First-principles data

Mg2Fe3Al [R-3m] by r2SCAN+DMFT at 600 K with a fixed double counting -> daylight transmittance of a 10 nm film of the metal from dynamical mean-field theory 25 %, paramagnetic gap from the DMFT optics calculation 0.0 eV, ratio of DMFT to DFT optical spectral weight up to 0.5 eV 90 %, α_DMFT(λ = 5000 nm) 27.0 per μm, DMFT reflectance at 5000 nm 83 %, DMFT solar absorptance of a flat surface 39.1 %